Calculated properties

the aqueous cleavage of the Si-N bond of SiF3-NHSi(OH)3 (a cluster model of silicon nitride) by H3PO4 (3 further explicit waters, etchant at 1 mol/L, an alternative to the lowest path found, associative path) was studied in PBE0-D3(BJ)/SMD//B3LYP-D4 (remark: this method missed its lab check; rough, as a constrained structure stands in for a saddle; the vibrations don't confirm a saddle; ωB97M-V's Si-N barriers are far below those from measured etch rates), where its ΔG‡ at 25 °C (maximum rise in G from the reactants or any prior minimum) equals 35.5 kJ mol⁻¹.
Within ωB97M-V/C-PCM//B3LYP-D4, the aqueous oxidation of the Si-Si bond of Si(OH)3-SiH2BH3⁻ (a cluster model of boron-doped silicon) by H2O2 (3 additional explicit water molecules, 1 M etchant, stepwise oxidation, alternative to the lowest pathway found) (remark: this method missed its lab check) is found to have a ΔG‡ at 25 °C (maximum rise in G from the reactants or any prior minimum) of 130.4 kJ mol⁻¹.
the aqueous cleavage of the Si-Br bond of Si(SiH3)3-Br (a cluster model of silicon after a halogen's etch) by F⁻ (4 further explicit waters, etchant at 1 mol/L, associative path) was studied in PBE0-D3(BJ)/SMD//B3LYP-D4 (remark: this method missed its lab check; rough, as its top isn't a saddle), where its ΔG‡ at 25 °C (maximum rise in G from the reactants or any prior minimum) equals 31.9 kJ mol⁻¹ and its common logarithm of the transition-state theory (TST) rate per bond per second in 1 molar etchant at 25 °C equals 7.2.
Within LC-ωPBE-D3(BJ)/SMD//B3LYP-D4, the aqueous-phase hydrolysis of the Al-N linkage by H3O⁺ in the AlCl2(H2O)-NH2 cluster representing AlN (hydrolysis in 1 M etchant with 3 extra explicit solvent waters) (remark: this method missed its lab check; the metal has fewer neighbors than in many solids, so may react far more easily than its film; the metal may hold too few waters; ωB97M-V's barriers on metals are below measured ones) is found to have a ΔG‡ at 25 °C (maximum rise in G from the reactants or any prior minimum) of 60.0 kJ mol⁻¹ and a common logarithm of the transition-state theory (TST) rate per bond per second in 1 molar etchant at 25 °C of 2.3.
the aqueous cleavage of the Si-N bond of Si(NH2)2(OH)-N(SiH3)2 (a cluster model of silicon nitride) by HF2⁻ with NH4⁺ (3 further explicit waters, etchant at 1 mol/L, its parts already together, associative path) was studied in r²SCAN-D4/SMD//B3LYP-D4 (remark: this method missed its lab check; probably overstates the barrier, as another protonated group would leave first; another path, with a much lower barrier, may be taken instead; ωB97M-V's Si-N barriers are far below those from measured etch rates), where its ΔG‡ at 25 °C (maximum rise in G from the reactants or any prior minimum) equals 71.9 kJ mol⁻¹ and its log10(k_Eyring/s⁻¹) per bond at 25 °C with 1 mol/L pre-associated etchant equals 0.2.
the aqueous cleavage of the Si-O bond of Si(OH)2-O in the ring Si(OH)2O(Si(OH)2O)2 (a cluster model of strained SiO2) by water (helped by H3PO4) (associative pathway, 3 additional explicit waters, etchant concentration 1 mol/L) was studied in r²SCAN-D4/SMD//B3LYP-D4 (remark: this method missed its lab check), where its ΔG‡ at 25 °C (maximum rise in G from the reactants or any prior minimum) equals 62.7 kJ mol⁻¹ and its common logarithm of the transition-state theory (TST) rate per bond per second in 1 molar etchant at 25 °C equals 1.8.
the aqueous cleavage of the Si-N bond of Si(OH)3-NHSiH3 (a cluster model of silicon nitride) by HF2⁻ (2 further explicit waters, etchant at 1 mol/L, an alternative to the lowest path found, associative path) was studied in DLPNO-CCSD(T)/CBS//B3LYP-D4 plus ωB97M-V/SMD solvation (remark: this method missed its lab check; ωB97M-V's Si-N barriers are far below those from measured etch rates), where its ΔG‡ at 25 °C (maximum rise in G from the reactants or any prior minimum) equals 62.3 kJ mol⁻¹.
the aqueous oxidation of the Ge-Ge bond of Ge(GeH3)(OH)F-GeH3 (a cluster model of germanium) by HO2⁻ (3 further explicit waters, etchant at 1 mol/L, multistep oxidation) was studied in ωB97M-V/C-PCM//B3LYP-D4 (remark: this method missed its lab check; probably too high, as this functional overestimates saddles with a long O-O bond; ωB97M-V's barriers for Ge and SiGe are far above those from measured etch rates), where its ΔG‡ at 25 °C (maximum rise in G from the reactants or any prior minimum) equals 81.4 kJ mol⁻¹ and its common logarithm of the transition-state theory (TST) rate per bond per second in 1 molar etchant at 25 °C equals -1.5.
Within LC-ωPBE-D3(BJ)/SMD//B3LYP-D4, the aqueous cleavage of the Ge-Ge bond of GeH2(GeH3)-GeH3 (a cluster model of germanium) by F⁻ (no further explicit waters, etchant at 1 mol/L, direct path with no adduct) (remark: this method missed its lab check; rough, as its top isn't a saddle; with so few waters the barrier may be far off; ωB97M-V's barriers for Ge and SiGe are far above those from measured etch rates) is found to have a ΔG‡ at 25 °C (maximum rise in G from the reactants or any prior minimum) of 84.8 kJ mol⁻¹ and a common logarithm of the transition-state theory (TST) rate per bond per second in 1 molar etchant at 25 °C of -2.1.
Within r²SCAN-D4/SMD//B3LYP-D4, the wet-chemical oxidation by aqueous ClO⁻ of the Si-Si bond of SiHF-Si on a Si(100)-like edge of a 10-atom Si cage cluster passivated with H (3 additional explicit water molecules, 1 M etchant, stepwise oxidation) (remark: this method missed its lab check; only the oxidant's O transfer was searched, and its Cl transfer may be much faster) is found to have a ΔG‡ at 25 °C (maximum rise in G from the reactants or any prior minimum) of 39.9 kJ mol⁻¹ and a common logarithm of the transition-state theory (TST) rate per bond per second in 1 molar etchant at 25 °C of 5.8.
aqueous-phase scission of the silicon–germanium bond in SiH(GeH3)(OH)-GeH3 (a molecular model for SiGe) by the NH2O⁻ ion (associative pathway, 3 additional explicit waters, etchant concentration 1 mol/L) was studied in ωB97M-V/SMD//B3LYP-D4 (remark: this method missed its lab check; ωB97M-V's barriers for Ge and SiGe are far above those from measured etch rates), where its ΔG‡ at 25 °C (maximum rise in G from the reactants or any prior minimum) equals 37.2 kJ mol⁻¹ and its common logarithm of the transition-state theory (TST) rate per bond per second in 1 molar etchant at 25 °C equals 6.3.
the bond-cleaving attack of F⁻ in water on the Mo–N bond of MoO2(OH)-NHMoO2OH (a model cluster for an oxidized Mo nitride surface) (3 added explicit waters, c(etchant) = 1 mol/L, via initial addition of the new group to the metal) was studied in LC-ωPBE-D3(BJ)/SMD//B3LYP-D4 (remark: this method missed its lab check; the metal has fewer neighbors than in many solids, so may react far more easily than its film; the metal may hold too few waters; ωB97M-V's barriers on metals are below measured ones; forms with a further bridge, which can be much lower, were left out), where its ΔG‡ at 25 °C (maximum rise in G from the reactants or any prior minimum) equals 23.9 kJ mol⁻¹ and its common logarithm of the transition-state theory (TST) rate per bond per second in 1 molar etchant at 25 °C equals 8.6.